DFT results

reaction Al(EtCp)Cl2* → AlCl2* + (EtCp)* on Al-terminated NiAl(100) by harmonic transition-state theory on RPBE//rev-vdW-DF2 => common logarithm of the rate constant of the back reaction in s⁻¹ per site, at 300 °C and unit coverages 6.5, log10 of the reaction probability per gas-surface collision at 300 °C 0.0
clean Pt(111), reaction AlMe2(OiPr) → AlMe(OiPr)* + Me* (dissociative adsorption), 1.07 nm² cell by RPBE//r2SCAN+rVV10 (remark: not checked against measurements; its electronic state is in doubt) => energy of the product relative to the separated reactants -1.05 eV
the product complex of the gas-phase ligand exchange TiH2F2 + SiH4 → TiH3F + SiH3F, singlet by ωB97X-D3(BJ) => length of the Ti–F bond that is cleaved in the reaction 3.72 angstrom, Mayer bond order of the reaction's scissile Ti–F bond 0.02, length of the Si–H bond that is cleaved in the reaction 1.75 angstrom, Mayer bond order of the reaction's scissile Si–H bond 0.41, Ti–H distance (bond formed in the reaction) 1.75 angstrom, Ti–H Mayer BO (bond made in the reaction) 0.51
clean In$_{0.5}$Ga$_{0.5}$As(110), C atom (bonded to 3 H and N; one of 4 alike) of intact adsorbed SiMe2(NMe2)2, coverage 0.69 per nm² by HSE06 ΔSCF on r2SCAN+rVV10 geometries (remark: not checked against measurements; the alloy is an ordered stand-in) => C 1s core-level binding energy minus that of C bonded to 3 H and one N in SiMe2(NMe2)2(g) -0.21 eV
aqueous oxidation of the Si-H bond of Si(OSiH3)(SiH3)2-H (a cluster model of silicon's native oxide) by H2O2 with F⁻, 3 further explicit waters, etchant at 1 mol/L, its parts already together, multistep oxidation by ωB97M-V/SMD//B3LYP-D4 (remark: this method missed its lab check) => effective activation Gibbs energy at 25 °C (maximum rise above the lowest preceding minimum, reactants included) 98.7 kJ mol⁻¹, log10 of the Eyring rate constant per bond (s⁻¹) at 25 °C and 1 M preassociated etchant -4.5
monoclinic ZrO$_{2}$, substitutional Pt on the Zr site, charge +2, spin 1, about C1 symmetry, nucleus: O with 1 Pt at 1.96 Å and 2 Zr at 2.36 to 2.42 Å, with the most spin by r2SCAN on HSE06 geometries (remark: a lower, rearranged state exists; in a test radical the isotropic part was over 25% off the all-electron value) => isotropic hyperfine parameter a for ¹⁷O -38.1 MHz, uniaxial hyperfine constant b of the oxygen-17 nucleus (A∥ = a + 2b) -45.1 MHz
wurtzite GaN (P63mc), Ca on Ga's site next to Mn on Ga's site, in its lowest form at each charge by HSE06 (remark: not checked against measurements) => formation enthalpy change ΔH$_{f}$ of the defect (q = +1, E$_{F}$ = E$_{VBM}$) at -1.5% hydrostatic volumetric strain 171 meV, formation enthalpy change ΔH$_{f}$ of the defect (q = +1, E$_{F}$ = E$_{VBM}$) at +1.5% hydrostatic volumetric strain -170 meV, ΔE$_{form}$ (-2% biaxial strain, (001) plane, q = +1, E$_{F}$ at VBM) 431 meV, ΔE$_{form}$ (+2% biaxial strain, (001) plane, q = +1, E$_{F}$ at VBM) -357 meV, formation energy at -1% strain under [100] uniaxial stress relative to the unstrained crystal, charge state +1, energetically most favourable orientation, Fermi level at the valence band maximum 100 meV, formation energy at +1% strain under [100] uniaxial stress relative to the unstrained crystal, charge state +1, energetically most favourable orientation, Fermi level at the valence band maximum -52 meV
HI adsorbed on Rh(111) precovered with 9.9 CO per nm², 1.01 nm² cell by rev-vdW-DF2 (remark: this method missed its lab check on clean surfaces; the layer rearranges into a higher form than its reference, and a lower one may exist; an adsorbed state may be short-lived) => change in adsorption energy relative to the clean surface (positive = weaker binding) 0.20 eV
α-cristobalite SiO2(101) with 4.9 single silanols per nm², reaction Y-O-H* + ZrCl4 → Y-O-ZrCl3* + HCl (next cycle's ligand exchange; following O-H* + YCp3 → O-Y(C5H5)2* + CpH and then O-Y(C5H5)2* + H2O → O-Y(C5H5)(OH)* + CpH and then O-Y(C5H5)(OH)* + H2O → O-Y(OH)2* + CpH; the grafted Y is bonded to three O and one OH of the surface), 1.63 nm² cell by HSE06-D3(BJ)//r2SCAN+rVV10 (remark: a surface group had already gained or lost an atom, unlike in the equation; the starting fragment isn't quite the equation's) => calculated E$_{gap}$ (thin slab, incl. surface states, before reaction) 6.60 eV, top of the slab's occupied states referenced to vacuum before the step -7.75 eV, slab LUMO energy relative to vacuum before the reaction step -1.15 eV, calculated thin-slab band gap including surface states at the transition state 4.33 eV, calculated final-state band gap E$_{g}$ of the thin slab (with surface states, without any gas-phase product) 5.87 eV, highest occupied level of the slab relative to the vacuum level after the reaction and removal of any gaseous product -8.33 eV
4H-SiC (P6$_{3}$mc, no. 186), complex formed by substitutional F on the C site and C on the Si site, on the hexagonal site of Si and the quasi-cubic site of C, net spin 1 μB at charge 0 and 0 μB at charge -1 by HISS (remark: such values missed their lab check) => ΔE$_{rel}$ at q = 0, initial geometry q = -1 0.80 eV, Huang–Rhys factor S for relaxation in charge state 0 from the geometry of charge state -1 12, effective phonon frequency ħΩ for charge state 0 in the 0/-1 configuration coordinate diagram 62 meV, ΔE$_{rel}$ at q = -1, initial geometry q = 0 0.46 eV, Huang–Rhys factor S for relaxation in charge state -1 from the geometry of charge state 0 7.9, effective phonon frequency ħΩ for charge state -1 in the 0/-1 configuration coordinate diagram 52 meV
AlTi$_{2}$N (P6$_{3}$/mmc, no. 194), B at an interstitial site, most stable site, B next to 3 Al and 6 Ti by r2SCAN => q$_{Bader}$(B) -2.70 e, volume of the B atom's Bader basin 19.4 Å^3
intermediate minimum on the potential energy surface for the gas-phase ligand exchange TaH$_{2}$I$_{3}$ + BH$_{3}$ → TaH$_{3}$I$_{2}$ + BH$_{2}$I, singlet, with both the old and the new bonds by r2SCAN-D4//ωB97X-D3(BJ) (remark: not checked against measurements) => enthalpy minus the summed enthalpies of the isolated reactants, all at 298 K -103.9 kJ mol⁻¹
β-Si$_{3}$N$_{4}$(10-10) after N → 3 Br substitution at 1.5 sites/nm² on the clean surface, reaction N(surface) + 3 HBr(g) → 3 Br(surface) + NH3(g), 1.32 nm² cell by RPBE//r2SCAN+rVV10 (remark: not checked against measurements; a rebuilt layer, which a real surface needn't reach) => ΔE$_{r}$ averaged over coverage from 0 to this value -4.73 eV, coverage-averaged reaction energy, 0.8 nm⁻² → this coverage -2.55 eV
antiparallel (AP) bilayer with MgBr$_{2}$ above HfSe$_{2}$ in the sliding transition from initial AbC AcB to final AbC BaC stacking, sites lettered from the bottom, anions in capitals, strained to a common lattice by LDA (remark: not checked against measurements) => maximum lateral shear stress between the layers, starting from AbC AcB stacking 310 MPa
HfSiO4 (I41/amd), Si on Hf's site next to Y on Hf's site, charge 0, spin 1/2, about Cs symmetry, nucleus: Hf with 8 O at 2.11 to 2.29 Å, 4.64 Å from the atom with the most spin by PBEsol on HSE06 geometries (remark: a lower, rearranged state exists) => spin density integrated over the atom's Voronoi cell -0.001 electrons
the aqueous cleavage of the Si-Si bond of SiF2-Si on an edge of a ten-atom cage cut from silicon and capped with H, as on a (100) face (a cluster model of silicon) by HF with H3O⁺, 3 further explicit waters, etchant at 1 mol/L, its parts already together, associative path by ωB97M-V/SMD//B3LYP-D4 (remark: this method missed its lab check; B3LYP-D4 and ωB97M-V disagree, so the saddle may be misplaced) => effective activation Gibbs energy at 25 °C (maximum rise above the lowest preceding minimum, reactants included) 93.1 kJ mol⁻¹, log10 of the Eyring rate constant per bond (s⁻¹) at 25 °C and 1 M preassociated etchant -3.5